Q: What does rVV10 give for C₁₀H₆Cl₂N₂S₂ (space group #2) (under 2 GPa)?
A: The lowest optical phonon at the zone centre (negative if imaginary) is 68.16 cm⁻¹.

Q: What does hybrid DFT (HSE06) give for Ba₃Mg₂Cu₂Bi₄ (space group #164) (+1% biaxial strain parallel to (0001))?
A: The calculated smallest direct gap is 0.498 eV.

Task: estimate the DFT (r2SCAN) result for corundum-type indium oxide (-3% strain applied along the [11̄00] axis) (remark: doubtful).
Answer: hole mass (harmonic mean over directions) 1.441 m_e

Q: What does hybrid DFT (HSE06) give for ZnIn₂GeO₆ (space group #146)?
A: The calculated band gap is 3.25 eV.

Task: estimate the DFT (r2SCAN) result for NaBi₂TaO₆ (space group #146) (ordered R3 structure with 100% unlike-atom pairs).
Answer: volume 14.3 Å³ per atom

Task: estimate the DFT (PBEsol) result for LaYO₂Te (space group #107) (-0.8% biaxial strain parallel to (001)).
Answer: volume 19.9 Å³ per atom

Task: estimate the DFT (r2SCAN) result for a sheet of ZnCl2 (+1.5% biaxial strain in its plane) (remark: without LO-TO splitting).
Answer: top optical phonon 269 cm⁻¹

Q: What does MACE-MPA-0 (machine-learned potential) give for GdSn (space group Pm-3m)?
A: The volume is 28.3 Å³ per atom.

Q: What does RPA@r2SCAN give for GaTaO₄ (gallium tantalate) (space group #12)?
A: The energy of formation is -2.64 eV per atom.

Q: What does DFT (r2SCAN) give for InZrN₂ (space group #123)?
A: The density is 7.670 g/cm³, the mean distance to the nearest neighbour is 2.316 Å, the lattice constant a is 3.276 Å, the lattice constant c is 4.722 Å and the mean distance from the In site to its 6 nearest neighbours is 2.331 Å.

Q: What does DFT-LDA give for HfPdAgAl (space group F-43m)?
A: The density of states within about 0.2 eV of the Fermi level is 0.389 states/eV per atom and the mean Fermi velocity is 5.256 10⁵ m/s.

Q: What does PET-MAD-S 1.6 (machine-learned potential) give for ordered Mg₀.₂₅Cd₀.₅Zn₀.₂₅Te (space group #111) (remark: without LO-TO splitting)?
A: The top optical phonon is 255 cm⁻¹.